First-principles data

[SevenNet-l3i5 (machine-learned potential)] Mg-Cu-In compound MgCuIn4 (I4/mcm, No. 140), substitutional Li on the Mg site, sublattice concentration 1/4: substitution energy = -0.42 eV
[optB88-vdW] Ti-Nb-Al compound Ti2NbAl3 (P-3m1, No. 164), (10-10) facet, film thickness 7.8 Å (remark: doubtful: it includes the strain energy of another functional's geometry): surface energy per unit area = 1.94 J/m^2
[PBEsol+DMFT] Fe2Sr3O4Cl2 (I4/mmm, No. 139): max. long-lived d moment (PM state) = 3.812 μ_B, max. instantaneous d moment = 3.850 μ_B
[r²SCAN] La4Sr3BaN4Se4 (P1, No. 1): calculated density = 4.944 g/cm3, mean nearest-neighbour (NN) spacing = 2.604 Å, lattice constant a = 6.303 Å, cell parameter along the b axis = 6.522 Å, cell parameter along the c axis = 10.85 Å, ⟨d_NN⟩ for Ba = 2.838 Å
[HSE] GaAl3Pt2Rh4Ir2Mn4 (Fmm2, No. 42): total magnetic moment per atom = 1.18 μB per atom
[r²SCAN] Mg3IrZn8 (Cm), neutral Mg vacancy (next to 1 Ir, 3 Mg and 12 Zn), 36-atom cell: average outward movement of the atoms coordinating the defect site = -0.024 Å, maximum atomic displacement in the host lattice = 0.100 Å
[r²SCAN] Pt5Cu4 (I4/mmm), (100) surface, 8.1 Å film: computed bandgap energy = 0.00 eV
[r²SCAN] Pt-Zn-Pb compound Pt3ZnPb2 (Cmcm, No. 63): computed bandgap energy = 0.00 eV
[HSE] barium hafnium selenide (Ba2HfSe4) (P21/m, No. 11), substitutional Lu on the Hf site, sublattice concentration 1/4 (remark: doubtful: it includes the strain energy of another functional's geometry): substitution energy = 1.22 eV
[r²SCAN] tantalum cobalt silicide (Ta4CoSi) (I422, No. 97), neutral antisite Ta on the Si sublattice, 24-atom supercell: average outward movement of the atoms coordinating the defect site = 0.073 Å, maximum atomic displacement in the host lattice = 0.106 Å
[GGA-PBEsol] potassium scandium thallium chloride (K2ScTlCl6) (R3, No. 146), substitutional Sr on the K site (site 1 of 2), sublattice concentration 1/8: total magnetic moment per cell = 1 μ_B, largest atomic spin magnetic moment = 0.187 μ_B
[GGA-PBEsol] wurtzite-derived Mg2SbN3(100) surface (Cmc21, No. 36), film thickness 10.3 Å: electron affinity χ = 3.44 eV
[HSE] chromium nickel phosphide (CrNiP) (P-62m, No. 189), substitutional S on the P site (9-fold site), sublattice concentration 1/9 (remark: doubtful: it includes the strain energy of another functional's geometry): substitution energy = 0.78 eV
[HSE] Ba2NiZn (R3m), (11-20) surface, 4.3 Å film: computed bandgap energy = 0.00 eV
[r²SCAN] Fe6Co4PdNi (P2/m), neutral Co vacancy (site 2 of 2), 24-atom cell: density of states within about 0.4 eV of the Fermi energy = 0.668 states/eV per atom, spin polarisation of the electronic states near the Fermi level = -61.04 %, total magnetic moment per cell = 50.82 μ_B, largest atomic spin magnetic moment = 3.148 μ_B
[DD-r²SCANH] CaBa3Ge2O8 (P-3m1, No. 164), substitutional H on the O site (2-fold site), sublattice concentration 1/16: computed largest gap near E_F = 3.900 eV, computed E_LUMO − E_HOMO = 2.907 eV, total magnetic moment per cell = 1 μ_B, largest atomic spin magnetic moment = 0.250 μ_B